{"formula": "RhTaO4", "sg": "I4_1md", "xc": "r²SCAN", "volumetric mass density [g/cm^3]": 8.58, "formation energy with respect to competing phases [meV/atom]": 12, "atomisation energy per atom [eV atom⁻¹]": 6.28}
{"formula": "Zn2SiSe4", "sg": "I-4", "xc": "r²SCAN+rVV10", "volumetric mass density [g/cm^3]": 4.93, "formation energy with respect to competing phases [meV/atom]": 13, "atomisation energy per atom [eV atom⁻¹]": 3.39}
{"formula": "EuBr2", "sg": "Fm-3m", "observed": "EuBr2 (P4/n): density = 5.44 g/cm³", "xc": "r²SCAN", "volumetric mass density [g/cm^3]": 5.22, "formation energy with respect to competing phases [meV/atom]": 22, "atomisation energy per atom [eV atom⁻¹]": 3.92}
{"formula": "CuAlBr4", "sg": "P-42c", "xc": "r²SCAN", "volumetric mass density [g/cm^3]": 3.87, "formation energy with respect to competing phases [meV/atom]": -28, "atomisation energy per atom [eV atom⁻¹]": 3.12}
{"formula": "Bi6NbO12", "sg": "R-3", "xc": "PBEsol", "volumetric mass density [g/cm^3]": 9.01, "formation energy with respect to competing phases [meV/atom]": 32, "electronic DOS g(E_F) [per eV per atom]": 0.58}
{"formula": "LaNi2In2", "sg": "P4/nmm", "xc": "r²SCAN", "volumetric mass density [g/cm^3]": 7.85, "formation energy with respect to competing phases [meV/atom]": 78, "atomisation energy per atom [eV atom⁻¹]": 3.98, "electronic DOS g(E_F) [per eV per atom]": 0.76}
{"formula": "AlTi4N3", "sg": "P6_3/mmc", "observed": "density = 4.6 g/cm³ (polycrystal, less than 1 vol% TiN)", "xc": "r²SCAN", "volumetric mass density [g/cm^3]": 4.81, "formation energy with respect to competing phases [meV/atom]": -22, "atomisation energy per atom [eV atom⁻¹]": 6.22, "electronic DOS g(E_F) [per eV per atom]": 0.15}
{"formula": "LiScS2", "sg": "R-3m", "xc": "r²SCAN", "volumetric mass density [g/cm^3]": 2.69, "formation energy with respect to competing phases [meV/atom]": -83, "atomisation energy per atom [eV atom⁻¹]": 4.90}